[Boltzmann equation in r2SCAN] LiLa2FeO6 (space group R-3) (remark: without scattering by spins): κ_L,max/κ_L,min at 300 K (r2SCAN, BTE) = 1.43, 300 K lattice thermal conductivity (LTC) in the lowest-κ direction from r2SCAN Boltzmann transport calculations = 2.00 W m⁻¹ K⁻¹, lattice thermal conductivity (κ_xx + κ_yy + κ_zz)/3 at 300 K in r2SCAN = 2.29 W m⁻¹ K⁻¹